DFT results

Within harmonic free energies on r2SCAN+rVV10//rev-vdW-DF2, an adlayer of NO on Mo/Si-terminated tetragonal MoSi2(110) (1.25 nm² cell) (remark: not checked against measurements; rough, and ignores reactions) is found to have an equilibrium adlayer density at 200 °C in 10 Pa NO of 8.0 per nm², an equilibrium adlayer density at 300 °C in 10 Pa NO of 8.0 per nm² and an equilibrium adlayer density at 400 °C in 10 Pa NO of 8.0 per nm².
atomic N adlayer on Si-terminated Mo$_5$Si$_3$(110) (1.01 nm² surface supercell) was studied in harmonic free energies on optB88-vdW//rev-vdW-DF2 (remark: not checked against measurements; rough, and ignores reactions; a lower bound, as no denser layer was counted), where its equilibrium adlayer density at 200 °C in 10 Pa N$_2$ equals 14.9 per nm² and its equilibrium adlayer density at 300 °C in 10 Pa N$_2$ equals 14.9 per nm².
I/Pt(111) adlayer system with atomic I (1.29 nm² surface supercell) was studied in harmonic free energies on optB88-vdW//rev-vdW-DF2 (remark: rough, and ignores reactions; a lower bound, as no denser layer was counted), where its equilibrium adlayer density at 200 °C in 10 Pa I2 equals 7.0 per nm².